{"compound": "Ag2AlGaO4", "space_group": "R-3m", "system": "1 + 1 superlattice", "method": "r²SCAN+D3(BJ)", "calculated band gap [eV]": 1.48}
{"compound": "orthorhombic Nb₅Pd₂V₅", "space_group": "Pmma, no. 51", "system": "2 + 2 superlattice", "method": "PBEsol", "reflectance at 589 nm [%]": 62.26, "n(589 nm)": 3.060, "n(193 nm)": 0.926, "imaginary part of the refractive index at 193 nm": 2.392}
{"compound": "tetragonal ordered InSb₀.₅As₀.₅", "space_group": "P4/mmm, no. 123", "system": "1 + 1 superlattice", "method": "r2SCAN", "average volume per atom [Å^3/atom]": 25.7}
{"compound": "trigonal BiCs₂S₄Sb", "space_group": "P3m1, no. 156", "system": "3 + 3 superlattice", "method": "HSE06", "average electron effective mass [m₀]": 0.28}
{"compound": "cubic FeLiSnTa", "space_group": "F4̄3m, no. 216", "method": "DD-r²SCANH", "calculated band gap [eV]": 1.35}
{"compound": "trigonal ordered Mg₀.₅Cd₀.₅Te", "space_group": "P3̄m1, no. 164", "system": "1 + 1 superlattice", "method": "SG4", "average volume per atom [Å^3/atom]": 26.4}
{"compound": "D03 TaW₃", "method": "r2SCAN", "D_calc [g/cm³]": 18.65, "mean distance to the closest neighbouring atom [angstrom]": 2.767, "a-axis lattice constant [angstrom]": 6.390, "W–neighbour distance averaged over the 8 closest atoms [angstrom]": 2.767}
{"compound": "orthorhombic RuSb", "space_group": "Pnma, no. 62", "method": "TM", "remark": "doubtful: it includes the strain energy of another functional's geometry", "formation energy per atom [eV atom⁻¹]": -0.21}